formula  symmetry  system  theory  remark  result
Ti2AgNiAl2  P-6m2  -  LAK  -  DOS within ~0.2 eV of EF 0.922 states/eV per atom
Au6LiAg  Cmmm, No. 65  +1.5% uniaxial strain parallel to [010]  r²SCAN+SOC  -  volume 16.9 Å3/atom
YZrSb  P4/nmm, No. 129  -  SevenNet-0 (machine-learned potential)  without LO-TO splitting  highest-frequency Γ mode without LO–TO splitting 144 cm-1
ordered Mg0.8Zn0.2S  R3m, No. 160  -  r²SCAN  -  volume 22.0 Å3/atom
AuCd5  P-62m, No. 189  at the lattice parameters of AuAg5  r²SCAN  -  calculated energy gap 0.00 eV
Zn2GaPN4  I-4  -  AM05  -  hole effective mass (harmonic mean over directions) 0.979 m0
Cd3Zn4S6Se  R3m, No. 160  -  PBEsol  doubtful  static relative permittivity 9.8
ordered Cs1.5Rb0.5Se  P-4m2, No. 115  -  r²SCAN+D3(BJ)  -  volume 47.4 Å3/atom